Compound	Space group	System	Theory	Remark	Result
hexagonal close-packed Zn	-	Fuchs–Sondheimer p = 0, no grain-boundary scattering, averaged over orientations	r2SCAN + a Boltzmann size-effect model	not checked against measurements	295 K resistivity of a square nanowire, 5 nm × 5 nm cross-section 26.3 micro-ohm cm; 295 K resistivity of a square nanowire, 10 nm × 10 nm cross-section 16.7 micro-ohm cm; 295 K resistivity of a square nanowire, 20 nm × 20 nm cross-section 11.7 micro-ohm cm; 295 K resistivity of a square nanowire, 50 nm × 50 nm cross-section 8.84 micro-ohm cm
CaCu4In	#216	J ⟂ [110] within the (001) surface plane, single crystal, Fuchs-Sondheimer-type diffuse surfaces with p = 0	r2SCAN + a Boltzmann size-effect model	not checked against measurements; its bulk resistivity comes from a calculation that missed its lab check	295 K resistivity of a square nanowire, 5 nm × 5 nm cross-section 37.2 micro-ohm cm; 295 K resistivity of a square nanowire, 10 nm × 10 nm cross-section 25.6 micro-ohm cm; 295 K resistivity of a square nanowire, 20 nm × 20 nm cross-section 19.8 micro-ohm cm
ZrIr	#63	Fuchs–Sondheimer p = 0, no grain-boundary scattering, averaged over orientations	r2SCAN with spin–orbit coupling + a Boltzmann size-effect model	not checked against measurements; its bulk resistivity comes from a calculation that missed its lab check	295 K resistivity of a square nanowire, 5 nm × 5 nm cross-section 91.5 micro-ohm cm; 295 K resistivity of a square nanowire, 10 nm × 10 nm cross-section 59.1 micro-ohm cm; 295 K resistivity of a square nanowire, 20 nm × 20 nm cross-section 42.7 micro-ohm cm; 295 K resistivity of a square nanowire, 50 nm × 50 nm cross-section 33.0 micro-ohm cm
purple plague (AuAl2)	#225	Fuchs–Sondheimer p = 0, no grain-boundary scattering, averaged over orientations	r2SCAN + a Boltzmann size-effect model	not checked against measurements; its bulk resistivity comes from a calculation that missed its lab check	295 K resistivity of a square nanowire, 5 nm × 5 nm cross-section 25.9 micro-ohm cm; 295 K resistivity of a square nanowire, 10 nm × 10 nm cross-section 15.9 micro-ohm cm; 295 K resistivity of a square nanowire, 20 nm × 20 nm cross-section 10.8 micro-ohm cm; 295 K resistivity of a square nanowire, 50 nm × 50 nm cross-section 7.77 micro-ohm cm